Computed values

crystal & symmetry & system & functional & result \\
\hline
Li2Hg2PSb & R3m & - & HSE06 & calculated E$_{gap}$ 0.0 eV \\
Hg1 Mg3 Se3 Te1 & P3m1 & -1.2% biaxial strain in the (11-20) plane & HSE06 & lattice parameter a 4.324 Å; cell parameter along the c axis 13.82 Å; theoretical density 4.678 g cm⁻³; average nearest-neighbour interatomic distance 2.615 Å; shortest Hg–X distance (X in the first shell) 2.663 Å; maximum distance from Hg to its first-shell neighbors 2.763 Å \\